Calculated properties

SnNiCoSb in Pmma
functional: AM05
remark: doubtful: it includes the strain energy of another functional's geometry
E$_{form}$: -0.24 eV/atom

Ca$_6$S$_5$ in C2/m, neutral H at an interstitial site, supercell of 33 atoms, under sulfur-rich conditions
functional: r2SCAN
formation energy: -0.59 eV

WMoC2 in Imm2, (100) surface, 4.3 Å film
functional: r2SCAN+rVV10
E$_{vac}$ − E$_F$: 4.49 eV

(100) FeRu$_3$Sc$_4$ surface in I4/mmm, 4.5 Å thick
functional: r2SCAN
mean distance to the closest neighbouring atom: 2.564 angstrom
separation of the film's two opposite outermost atomic planes: 2.497 angstrom
minimum interatomic distance: 2.508 angstrom

(110) defect wurtzite HC$_2$N$_3$ surface, 3.9 Å thick
functional: HSE06
calculated E$_g$^dir: 4.163 eV

Ta4Mo5 in I4/mmm, Nb substituting for Ta, 1 in 12
functional: r2SCAN+SOC
electronic DOS in a window of about ±0.4 eV centered on the Fermi energy: 0.655 states/eV per atom

MoTa$_4$SSe$_9$ in R3m
functional: TASK
electronic DOS in a window of about ±0.4 eV centered on the Fermi energy: 0.489 states/eV per atom

Y2CuTe in Cmcm, (110) surface, 7.9 Å film
functional: r2SCAN
electronic DOS in a window of about ±0.2 eV centered on the Fermi energy: 0.974 states/eV per atom

BeHg2Te3 in P3m1, Bi substituting for Te (site 4 of 6), 1 in 24
functional: LDA
remark: doubtful
total magnetization of the cell: 0.179 Bohr magnetons
maximum atom-resolved spin moment: 0.026 Bohr magnetons

(11$\bar{2}$0) TiWSiC$_3$ surface in P3m1, 7.9 Å thick
functional: HSE06
calculated energy band gap: 0.00 eV

Li$_3$ClI$_2$ in Imm2, neutral vacancy on the Cl sublattice, supercell size: 30 atoms
functional: PBEsol
total magnetization of the cell: 1 Bohr magnetons
maximum atom-resolved spin moment: 0.072 Bohr magnetons

ordered NbSe$_{1.5}$Te$_{0.5}$ in P$\bar{6}$m2, neutral vacancy on the Te sublattice, supercell size: 36 atoms
functional: rVV10
electronic DOS in a window of about ±0.4 eV centered on the Fermi energy: 0.721 states/eV per atom

Pt$_5$CrP in P4/mmm, neutral antisite Cr on the Pt sublattice (12-fold site), supercell size: 28 atoms
functional: PBEsol+DMFT
largest lasting magnetic moment of any d shell in the paramagnetic regime: 3.798 Bohr magnetons
highest instantaneous on-site magnetic moment of the d electrons: 3.977 Bohr magnetons

InZnHf$_4$C$_2$ in P$\bar{6}$m2, Ge substitutional on In, sublattice concentration 1/4
functional: HSE06
electronic DOS in a window of about ±0.4 eV centered on the Fermi energy: 0.337 states/eV per atom

TaNbVW, (110) film, about 11 Å thick, with Ti for the outermost Nb
functional: HSE12s
calculated energy band gap: 0.00 eV

ZnMg$_5$O$_6$ in P$\bar{3}$m1, neutral vacancy on the O sublattice (site 3 of 3), relative to the pure elements, supercell of 48 atoms
functional: PBEsol
formation energy: 5.31 eV